Calculated properties

crystal & space group & method & E$_{vac}$ − E$_F$ [eV] \\
\hline
YMgZn$_2$ (3 3 1) surface & Fm$\bar{3}$m & r2SCAN & 3.82 \\
Ta$_2$W$_3$Si$_{10}$ (2 0 $\bar{7}$) surface & C2/m & r2SCAN & 4.41 \\
TlS (3 3 1) surface & Fm$\bar{3}$m & r2SCAN & 4.43 \\
Lu$_2$FeCo$_3$ (2 1 0) surface & P4$_3$32 & r2SCAN & 3.47 \\